We ran r2SCAN on L11 CoPt (space group R-3m) and found that its Co 3d electron count per atom (filled states) is 7.7, its occupied Co 3d band centre relative to EF is -2.51 eV, its Pt 5d electron count per atom (filled states) is 9.0 and its occupied Pt 5d band centre relative to EF is -4.05 eV.
We ran r2SCAN on KCu₂Se₂ (space group #139) and found that its K 3p electron count per atom (filled states) is 6.0, its occupied K 3p band centre relative to EF is -14.37 eV, its Cu 3d electron count per atom (filled states) is 9.7, its occupied Cu 3d band centre relative to EF is -2.33 eV, its Se 4p electron count per atom (filled states) is 5.0 and its occupied Se 4p band centre relative to EF is -3.21 eV.
We ran r²SCAN+rVV10 on AgBi₃Te₅ (space group #12) and found that its Ag 4d electron count per atom (filled states) is 9.9, its occupied Ag 4d band center relative to the valence band maximum is -4.12 eV, its Bi 6s electron count per atom (filled states) is 2.0, its occupied Bi 6s band center relative to the valence band maximum is -11.13 eV, its Bi 6p electron count per atom (filled states) is 2.6 and its Te 5s electron count per atom (filled states) is 1.9.
We ran r²SCAN+rVV10 on C₁₈H₁₀FeN₆Ni (space group #58) and found that its Fe 3d electron count per atom (filled states) is 6.5, its occupied Fe 3d band center relative to the valence band maximum is -1.10 eV, its Ni 3d electron count per atom (filled states) is 8.6, its occupied Ni 3d band center relative to the valence band maximum is -2.30 eV, its C 2p electron count per atom (filled states) is 2.6 and its occupied C 2p band center relative to the valence band maximum is -5.25 eV.
When LuICl2 (space group C2/m) is calculated with r²SCAN+rVV10, the Lu 5d electron count per atom (filled states) is 1.8, the Lu 4f electron count per atom (filled states) is 14, the occupied Lu 4f band center relative to the valence band maximum is -3.68 eV, the I 5p electron count per atom (filled states) is 5.3, the occupied I 5p band center relative to the valence band maximum is -0.81 eV and the Cl 3p electron count per atom (filled states) is 5.4.
When ScMnGe (space group P-62m) is calculated with r2SCAN, the Ge 4p electron count per atom (filled states) is 3.6 and the occupied Ge 4p band centre relative to EF is -3.10 eV.
We ran r²SCAN+rVV10 on NaSbTe₂ (space group #166) and found that its Sb 5s electron count per atom (filled states) is 2.0, its occupied Sb 5s band center relative to the valence band maximum is -8.46 eV, its Sb 5p electron count per atom (filled states) is 2.6, its Te 5s electron count per atom (filled states) is 1.8, its occupied Te 5s band center relative to the valence band maximum is -10.71 eV and its Te 5p electron count per atom (filled states) is 4.6.
We ran r²SCAN+rVV10 on CaGa₆Te₁₀ (space group #5) and found that its Ga 4s electron count per atom (filled states) is 1.2, its occupied Ga 4s band center relative to the valence band maximum is -6.95 eV, its Ga 4p electron count per atom (filled states) is 1.9, its Te 5s electron count per atom (filled states) is 1.7, its occupied Te 5s band center relative to the valence band maximum is -10.81 eV and its Te 5p electron count per atom (filled states) is 4.3.
We ran r2SCAN on YbZn₁₃ (space group #226) and found that its Yb 5d electron count per atom (filled states) is 2.8, its occupied Yb 5d band centre relative to EF is -3.31 eV, its Yb 4f electron count per atom (filled states) is 13.8, its occupied Yb 4f band centre relative to EF is -0.37 eV, its Zn 3d electron count per atom (filled states) is 10 and its occupied Zn 3d band centre relative to EF is -8.14 eV.
When Mg₂Ni₃Ge (space group #194) is calculated with r2SCAN, the Ni 3d electron count per atom (filled states) is 9.0, the occupied Ni 3d band centre relative to EF is -1.87 eV, the Ge 4s electron count per atom (filled states) is 1.6, the occupied Ge 4s band centre relative to EF is -9.37 eV, the Ge 4p electron count per atom (filled states) is 3.5 and the occupied Ge 4p band centre relative to EF is -4.15 eV.
When Zr₃Ni₇As₄ (space group #12) is calculated with r2SCAN, the As 4p electron count per atom (filled states) is 3.9 and the occupied As 4p band centre relative to EF is -5.08 eV.
When LaPdGa3 (space group Cmcm) is calculated with r2SCAN, the La 5d electron count per atom (filled states) is 2.1, the occupied La 5d band centre relative to EF is -2.50 eV, the La 4f electron count per atom (filled states) is 0.2, the occupied La 4f band centre relative to EF is -1.74 eV, the Pd 4d electron count per atom (filled states) is 9.2 and the occupied Pd 4d band centre relative to EF is -3.55 eV.
When Pd₅AuSn₄ (space group #71) is calculated with r2SCAN, the Pd 4d electron count per atom (filled states) is 9.4, the occupied Pd 4d band centre relative to EF is -3.23 eV, the Au 5d electron count per atom (filled states) is 9.7, the occupied Au 5d band centre relative to EF is -4.74 eV, the Sn 5s electron count per atom (filled states) is 1.5 and the occupied Sn 5s band centre relative to EF is -7.56 eV.
We ran r²SCAN+rVV10 on Sr₂Eu₂P₂O (space group #139) and found that its Eu 5d electron count per atom (filled states) is 1.5, its occupied Eu 5d band centre relative to EF is -4.15 eV, its Eu 4f electron count per atom (filled states) is 6.8, its occupied Eu 4f band centre relative to EF is -0.45 eV, its P 3p electron count per atom (filled states) is 4.4 and its occupied P 3p band centre relative to EF is -2.72 eV.
When Hg₃SiSe₂F₆ (space group #164) is calculated with r²SCAN+rVV10, the Hg 5d electron count per atom (filled states) is 9.9, the occupied Hg 5d band center relative to the valence band maximum is -5.04 eV, the Si 3p electron count per atom (filled states) is 0.6, the occupied Si 3p band center relative to the valence band maximum is -4.03 eV, the Se 4p electron count per atom (filled states) is 4.5 and the occupied Se 4p band center relative to the valence band maximum is -1.64 eV.
We ran r2SCAN on InGa5 (space group Cmmm) and found that its In 5s electron count per atom (filled states) is 1.1, its occupied In 5s band centre relative to EF is -4.70 eV, its In 5p electron count per atom (filled states) is 1.7, its occupied In 5p band centre relative to EF is -4.40 eV, its Ga 4s electron count per atom (filled states) is 1.3 and its occupied Ga 4s band centre relative to EF is -5.10 eV.
We ran r²SCAN+rVV10 on K6IBr3Cl2 (space group C2/m) and found that its Cl 3p electron count per atom (filled states) is 5.8 and its occupied Cl 3p band center relative to the valence band maximum is -1.24 eV.
When Gd₂MoO₆ (space group #142) is calculated with r2SCAN, the O 2p electron count per atom (filled states) is 4.8 and the occupied O 2p band center relative to the valence band maximum is -2.46 eV.
When ScRuPdGa (space group F-43m) is calculated with r2SCAN, the Ga 4s electron count per atom (filled states) is 1.2, the occupied Ga 4s band centre relative to EF is -7.30 eV, the Ga 4p electron count per atom (filled states) is 2.3 and the occupied Ga 4p band centre relative to EF is -3.61 eV.
We ran r²SCAN+U+rVV10 on K₃Ag₂MnCl₉ (space group #164) and found that its K 3p electron count per atom (filled states) is 6.0, its occupied K 3p band centre relative to EF is -12.81 eV, its Ag 4d electron count per atom (filled states) is 9.6, its occupied Ag 4d band centre relative to EF is -3.45 eV, its Mn 3d electron count per atom (filled states) is 5.1 and its occupied Mn 3d band centre relative to EF is -3.73 eV.
When Li₄V₂OF₇ (space group #8) is calculated with r²SCAN+U, the V 3d electron count per atom (filled states) is 3.3, the occupied V 3d band center relative to the valence band maximum is -2.04 eV, the O 2p electron count per atom (filled states) is 5.1, the occupied O 2p band center relative to the valence band maximum is -4.22 eV, the F 2p electron count per atom (filled states) is 5.7 and the occupied F 2p band center relative to the valence band maximum is -6.61 eV.
We ran r2SCAN on Sr8Fe3N8 (space group C2/m) and found that its Fe 3d electron count per atom (filled states) is 6.3, its occupied Fe 3d band centre relative to EF is -3.59 eV, its N 2p electron count per atom (filled states) is 4.5 and its occupied N 2p band centre relative to EF is -3.35 eV.
We ran r²SCAN+U+rVV10 on K₃AgMn₂Br₈ (space group #164) and found that its Br 4p electron count per atom (filled states) is 5.7 and its occupied Br 4p band center relative to the valence band maximum is -2.12 eV.
We ran r2SCAN on MgIrCuSn (space group #216) and found that its Ir 5d electron count per atom (filled states) is 8.5, its occupied Ir 5d band centre relative to EF is -2.70 eV, its Cu 3d electron count per atom (filled states) is 9.8, its occupied Cu 3d band centre relative to EF is -3.50 eV, its Sn 5s electron count per atom (filled states) is 1.4 and its occupied Sn 5s band centre relative to EF is -8.85 eV.
When HgCdTe2 (space group P3m1) is calculated with r²SCAN+rVV10, the Te 5p electron count per atom (filled states) is 5.0 and the occupied Te 5p band center relative to the valence band maximum is -2.25 eV.
When Sr₂AlNbO₆ (space group #225) is calculated with r2SCAN, the Al 3p electron count per atom (filled states) is 0.7, the occupied Al 3p band center relative to the valence band maximum is -4.06 eV, the Nb 4d electron count per atom (filled states) is 2.6, the occupied Nb 4d band center relative to the valence band maximum is -3.86 eV, the O 2p electron count per atom (filled states) is 5.1 and the occupied O 2p band center relative to the valence band maximum is -2.32 eV.
When TiRh (space group #63) is calculated with r2SCAN, the Ti 3d electron count per atom (filled states) is 2.8, the occupied Ti 3d band centre relative to EF is -2.70 eV, the Rh 4d electron count per atom (filled states) is 8.3 and the occupied Rh 4d band centre relative to EF is -3.56 eV.
When C₁₈H₁₄BrN₃O₂S (space group #2) is calculated with r²SCAN+rVV10, the N 2p electron count per atom (filled states) is 3.5, the occupied N 2p band center relative to the valence band maximum is -5.13 eV, the S 3p electron count per atom (filled states) is 3.8, the occupied S 3p band center relative to the valence band maximum is -3.98 eV, the Br 4p electron count per atom (filled states) is 5.1 and the occupied Br 4p band center relative to the valence band maximum is -2.54 eV.
When RhInSb (space group F-43m) is calculated with r2SCAN, the Rh 4d electron count per atom (filled states) is 8.5, the occupied Rh 4d band centre relative to EF is -2.43 eV, the In 5s electron count per atom (filled states) is 1.2, the occupied In 5s band centre relative to EF is -5.85 eV, the In 5p electron count per atom (filled states) is 1.9 and the Sb 5s electron count per atom (filled states) is 1.5.
When Sr₁₀CoFe₄Mo₅O₃₀ (space group #1) is calculated with r²SCAN+U, the Co 3d electron count per atom (filled states) is 7.1, the occupied Co 3d band center relative to the valence band maximum is -3.82 eV, the Fe 3d electron count per atom (filled states) is 6.1, the occupied Fe 3d band center relative to the valence band maximum is -4.28 eV, the Mo 4d electron count per atom (filled states) is 3.4 and the occupied Mo 4d band center relative to the valence band maximum is -6.11 eV.
We ran r2SCAN on PbZnP₂O₇ (space group #14) and found that its P 3p electron count per atom (filled states) is 1.1, its occupied P 3p band center relative to the valence band maximum is -5.52 eV, its O 2p electron count per atom (filled states) is 5.1 and its occupied O 2p band center relative to the valence band maximum is -3.17 eV.
We ran r2SCAN on WPt₅ (space group #65) and found that its W 5d electron count per atom (filled states) is 4.7, its occupied W 5d band centre relative to EF is -4.10 eV, its Pt 5d electron count per atom (filled states) is 8.9 and its occupied Pt 5d band centre relative to EF is -3.88 eV.